Calculated properties

Calculations on BaCa2Sn (space group Cmcm) (-0.8% biaxial strain in the (001) plane) with HISS yield a strain energy per atom of 0.734 meV atom⁻¹ and an average in-plane stress (tensile positive) of -0.367 GPa.

With PET-MAD-S 1.6 (machine-learned potential), we obtain for trigonal Ba₃Mg₄Zn₂Sb₆ (space group P31m, trigonal) (-2.4% uniaxial strain along [11-20]) a strain energy per atom of 3.567 meV atom⁻¹ and a uniaxial stress σ (positive in tension) of -1.515 GPa.

With GFN1-xTB (tight binding), we obtain for Ni3Si (space group Pm-3m) (-2% biaxial strain in the (110) plane) a strain energy per atom of 1.869 meV atom⁻¹ and an average in-plane stress (tensile positive) of -1.403 GPa.

Calculations on trigonal Ca₂AsI (space group P3m1, trigonal) (+3.38% shear strain between [0001] and [1-100]) with DFT-LDA yield a strain energy per atom of -1.274 meV atom⁻¹ and a shear component of the stress tensor of -0.353 GPa.

With PET-MAD-S 1.6 (machine-learned potential), we obtain for Ti3Nb2V2N7 (space group R3m) (+0.75% biaxial strain in the (0001) plane) a strain energy per atom of 1.084 meV atom⁻¹ and an average in-plane stress (tensile positive) of 2.470 GPa.

With SevenNet-0+D3(BJ) (machine-learned potential), we obtain for C18H8N4O2 (space group C2/m) (+2% uniaxial strain along [100]) a strain energy per atom of 0.050 meV atom⁻¹ and a uniaxial stress σ (positive in tension) of 0.056 GPa.

With MACE-MPA-0 (machine-learned potential), we obtain for GaAl4As4Sb (space group Imm2) (+0.75% biaxial strain in the (001) plane) a strain energy per atom of 0.700 meV atom⁻¹ and an average in-plane stress (tensile positive) of 0.601 GPa.

Calculations on ZnSe (space group R3m) (+1.5% biaxial strain in the (0001) plane) with Stillinger-Weber (force field) yield a strain energy per atom of 3.655 meV atom⁻¹ and an average in-plane stress (tensile positive) of 1.753 GPa.